Calculated properties

Crystal; Symmetry; Case; Theory; Remark; Formation energy [eV]
Ta4NbV3C4; No. 156; v_Ta⁰ defect (site 3 of 4), 48-atom supercell, elemental reference states; r2SCAN meta-GGA; -; 5.15
Pb5Sn3SSe7; No. 6; Se_Pb⁰ defect (site 2 of 5), 32-atom supercell, elemental reference states; TM; doubtful: it includes the strain energy of another functional's geometry; 1.90
BaAg2SiSe2Te2; C2; neutral Si vacancy, 32-atom cell, from the pure elements; r2SCAN+SOC; doubtful: it includes the strain energy of another functional's geometry; 2.46
Y2HfN3; I4/mmm; neutral Hf-on-Y antisite, 30-atom cell, from the pure elements; HSE06 hybrid DFT; doubtful: it includes the strain energy of another functional's geometry; 0.18
ZrRuAu2; No. 123; Au_Zr⁰ defect, 32-atom supercell, elemental reference states; WC; doubtful: it includes the strain energy of another functional's geometry; 3.18
Y6Si2PTe3; C2/m; neutral Te vacancy (site 1 of 2), 36-atom cell, from the pure elements; PET-OMat-S (machine-learned potential); -; 3.64
Y3Zn9Al2; No. 12; V_Y⁰ defect (17-fold site), 28-atom supercell, elemental reference states; r2SCAN+SOC; doubtful: it includes the strain energy of another functional's geometry; 3.53
SiSn; No. 156; V_Si⁰ defect (site 1 of 4), 32-atom supercell, Sn-rich conditions; N12; doubtful: it includes the strain energy of another functional's geometry; 1.74
WMo11; No. 71; V_Mo⁰ defect (site 5 of 5), 24-atom supercell, W-rich conditions; TPSS; doubtful: it includes the strain energy of another functional's geometry; 3.58
La2Ir4ZnGe3; No. 115; V_La⁰ defect, 30-atom supercell, elemental reference states; DFT (PBEsol); -; 4.56
YRuRh2C; No. 123; V_Y⁰ defect, 30-atom supercell, elemental reference states; DFT (PBEsol); -; 5.41
Zn4S2SeTe; No. 156; Se_S⁰ defect (site 2 of 4), 48-atom supercell, elemental reference states; r2SCAN meta-GGA; -; 0.20